DFT results

r2SCAN+U predicts that Na2Li2CoTeO6 (C2) has a ΔEf of -1.80 eV atom⁻¹.

r²SCAN predicts that Pd6PtIn (C2/m) has a Pd 4d PDOS at EF (states/eV/Pd atom) of 0.93, a Pt 5d PDOS at EF (states/eV/Pt atom) of 1.51, an In 5s PDOS at EF (states/eV/In atom) of 0.049 and an In 5p PDOS at EF (states/eV/In atom) of 0.22.